First-principles data

Formula & Space group & Case & Method & Remark & Formation enthalpy [eV/atom] \\
\hline
MgSiBi2 & P4/mmm & - & r²SCAN & - & 0.37 \\
GePd$_5$ & C2/m & - & MS-PBEl & doubtful: it includes the strain energy of another functional's geometry & -0.35 \\
Ni$_2$SSe$_3$ & C2/m & ordered C2/m structure with 42% unlike-atom pairs & r2SCAN+D3(BJ) & - & -0.35 \\
In$_3$N$_2$P & Cmc2$_1$ & - & SCAN+rVV10 & doubtful: it includes the strain energy of another functional's geometry & -0.13 \\